Simulation summary

A surface Hf atom (bonded to 6 O, and to O of the adsorbate; 1.1 Å below the adsorbate-free surface's top heavy atom) beside intact adsorbed EtOH on bare monoclinic HfO2(001) (coverage 0.95 per nm²) was studied in r2SCAN ΔSCF on r2SCAN+rVV10 geometries (remark: its lab check passed, but had no case like this; the surface is metastable, as it has a lower form; at best metastable, as a reacted form is lower; less sure for a transition metal in a compound), where its core-level Hf 4f7/2 binding-energy shift (relative to the substrate's own line) equals 0.12 eV, its initial-state part of the Hf 4f7/2 shift (relative to the substrate's own line) equals 0.00 eV and its final-state (screening) part of the Hf 4f7/2 shift (relative to the substrate's own line) equals 0.12 eV.
Within transition-state theory on optB88-vdW//r2SCAN+rVV10, MoF6 adsorbed on SiOCH, modeled as methylated amorphous SiO2 with 2.8 Si-CH3 and 1.4 OH per nm² (1.45 nm² periodic slab model) (remark: not checked against measurements; one patch of a glass that a learned potential made; the slab may have a lower form) is found to have a Arrhenius activation energy of molecular desorption (250 °C) of 0.52 eV, a log10 of the rate constant of molecular desorption in s⁻¹ (150 °C) of 9.2, a log10 of the rate constant of molecular desorption in s⁻¹ (250 °C) of 10.5, a log10 of the rate constant of molecular desorption in s⁻¹ (350 °C) of 11.3 and a log10 of the rate constant of molecular desorption in s⁻¹ (450 °C) of 11.8.
The reaction H2(g) + Cl* → H* + HCl(g) (exchange with a surface group; the two bonds swap partners) at a surface Si atom on Cl/Si(001)-(2×1) with ε∥ = −1.5% (2.29 nm² simulation cell) was studied in transition-state theory on r2SCAN+rVV10 (remark: not checked against measurements), where its log10 of the rate of crossing the barrier in s⁻¹ (from the gas at 1 Torr, per free site, 400 °C) equals -11.1, its log10 of the rate of crossing the barrier in s⁻¹ (from the gas at 1 Torr, per free site, 600 °C) equals -7.6, its log10 of the rate of crossing the barrier in s⁻¹ (from the gas at 1 Torr, per free site, 800 °C) equals -5.4 and its log10 of the rate of crossing the barrier in s⁻¹ (from the gas at 1 Torr, per free site, 1000 °C) equals -3.8.
Within r2SCAN+rVV10, RuO4 adsorbed on a full inhibitor layer of acetic acid (bound by AcOH → C2H3O2* + ½ H2; 7.6 per nm²) on clean Ru(0001) surface (1.57 nm² periodic slab model) (remark: the adsorbed precursor is ionized, so this holds only at about one per cell) is found to have a shortest distance from the molecule's O to an inhibitor's H of 2.40 Å, a height of the precursor's Ru above the undisturbed layer's top heavy atom of 3.1 Å and a net Bader charge of the adsorbed molecule of -0.58 e.
Within r2SCAN with semicore states, an O atom (bonded to 1 In and 2 Ga at 1.83 to 2.04 Å) in InGaZnO4 (amorphous, low density, 4.75 g/cm³) (undefected host, quenched structure no. 6) (remark: such values missed their lab check; a learned potential made the glass) is found to have a quadrupole coupling C_Q of ¹⁷O of 5.55 MHz.
CH3CCH adsorbed on Mo(111) was studied in rev-vdW-DF2 (remark: this method missed its lab check), where its adsorption energy (negative if bound) equals -3.19 eV and its formation energy (against CH4(g) and H2(g)) equals 1.64 eV.
Within optB88-vdW//r2SCAN+rVV10, the reaction O-H* + MoO2Cl2 → O-MoO2Cl* + HCl at a full inhibitor layer of trimethoxy(propyl)silane (bound by Si(nPr)(OMe)3 + H* → SiC5H13O2* + CH4O; 1.6 per nm²) on amorphous Ta2O5 surface with an OH density of 4.7 nm⁻² (1.27 nm² periodic slab model) (remark: not checked against measurements; one patch of a glass that a learned potential made; the slab has a lower form) is found to have a transition-state energy (relative to the separated reactants) of -0.33 eV, an activation barrier (from the adsorbed state) of 0.66 eV, a shift of the transition-state energy by the inhibitor (inhibited less uninhibited surface, each at its best site) of 0.93 eV, a reaction energy (from the separated reactants to the adsorbed products) of -0.80 eV and a reaction energy (from the separated reactants to the separated products) of -0.34 eV.
Within r2SCAN-D4//ωB97X-D3(BJ), the gas-phase dissociative electron attachment e⁻ + SiHMe(OEt) → SiHMe + OEt⁻ (remark: not checked against measurements) is found to have a thermochemical threshold energy at 0 K of 2.35 eV.
F at a vacancy trap on the N sublattice of TaN in P-6m2 (F coordination: 6 Ta + 8 N) was studied in r2SCAN+rVV10 on rescaled r2SCAN geometries (remark: not checked against measurements), where its binding energy of interstitial F to the vacancy (positive if they attract, without zero-point energy) equals 3.35 eV and its binding energy of interstitial F to the vacancy (positive if they attract, with zero-point energy from r2SCAN) equals 3.41 eV.
Within r2SCAN-D4//ωB97X-D3(BJ), the gas-phase dissociative ionization e⁻ + SnMe(NMe2)3 → SnMe(NMe2)2 + NMe2⁺ + 2 e⁻ (remark: not checked against measurements; a ground state's spin is unsure; the ion is taken intact, though it has a lower isomer) is found to have a thermochemical threshold energy at 0 K of 10.70 eV.
Within rev-vdW-DF2//r2SCAN+rVV10, the reaction GaCH3(g) + H* → GaH(CH3)* (insertion in a surface bond) at a surface In atom on InN(0001) surface with hydrogen adatoms (H coverage of 3/4 monolayer, surface supercell of 1.30 nm²) (remark: not checked against measurements) is found to have an adsorption energy before reaction (negative if bound) of -2.15 eV and a reaction energy (from the separated reactants to the product) of -1.62 eV.
Within r2SCAN, Al at the Σ3 (111)[1-10] symmetric tilt grain boundary (coherent twin) in fcc Cu (substituting for Cu, 6.02 solute atoms per nm²) (remark: the solute's site lies off the boundary plane) is found to have a shortest Al-Cu distance of 2.53 Å, a Bader charge of the Al solute of 1.76 e and an expansion normal to the boundary, relative to the clean one of 0.06 Å.
defect complex of an oxygen vacancy and an added sulfur atom near the a-HfO2/a-In2O3 heterointerface (0.6 Å deep in a-In2O3, measured from interface 1) was studied in HSE06 (remark: one site in one model; a lower structure may be missing; not checked against measurements), where its binding energy (positive if bound) relative to a free S atom (Fermi level at the CBM of amorphous In2O3) equals 2.57 eV.
A Cl–O defect pair (Cl_O–O_i) in alpha-Al2O3 in R-3c (lowest-energy configuration for each charge state) was studied in DD-r2SCAN (remark: not checked against measurements), where its transition level above valence band (+1/-1) equals 4.90 eV, its pressure coefficient of the transition level's height above the valence band (+1/-1) equals 1 meV/GPa and its pressure coefficient of the transition level's depth below the conduction band (+1/-1) equals 49 meV/GPa.
Within ωB97M-V//ωB97X-D3(BJ), the gas-phase ion-pair formation e⁻ + AlBr3(NHMe2) → AlBr2(NHMe2)⁺ + Br⁻ + e⁻ (remark: not checked against measurements) is found to have a thermochemical threshold energy at 0 K of 7.13 eV.
aqueous Si-O scission with HF2⁻ as the etching species (Si(OSiH3)2F-OSiH3 cluster for SiO2) (3 extra explicit H2O, [etchant] = 1 M, associative pathway) was studied in r2SCAN-D4/SMD//B3LYP-D4 (remark: this method missed its lab check), where its Gibbs energy of the product complex relative to the separated reactants (25 °C) equals 1.3 kJ/mol.
Within B2GP-PLYP-D3(BJ)//ωB97X-D3(BJ), the gas-phase ion-pair formation e⁻ + MoClBr → MoBr⁺ + Cl⁻ + e⁻ (remark: not checked against measurements) is found to have a thermochemical threshold energy at 0 K of 8.39 eV.
Within optB88-vdW//r2SCAN+rVV10, the reaction [C5H7O2]* + Mo(C6H6)2 → [C5H7O2]Mo(C6H6)* + C6H6 at a full inhibitor layer of acetylacetone (enol) (bound by Hacac + NH2* → C5H7O2* + NH3; 3.4 per nm²) on NH2/NH-terminated amorphous Si3N4 (4.3 NH2/nm², 4.3 NH/nm²) (1.16 nm² periodic slab model) (remark: not checked against measurements; a structure isn't fully relaxed; from a constrained structure, not a true saddle; its edge-sharing tetrahedra may be unusually reactive; one patch of a glass that a learned potential made; the slab has a lower form; the top may be a constrained point on the way into the layer) is found to have a transition-state energy (relative to the separated reactants) of 0.78 eV.
the BFCl + F channel of gas-phase BF2Cl dissociation was studied in B2GP-PLYP-D3(BJ)//ωB97X-D3(BJ) (remark: not checked against measurements), where its bond dissociation energy at 0 K equals 7.16 eV.
Within HSE06, Cl adatom on a freestanding 1T-phase SnSe2 monolayer (remark: not checked against measurements) is found to have a binding energy of the free neutral atom to the sheet (positive if bound) of 0.79 eV.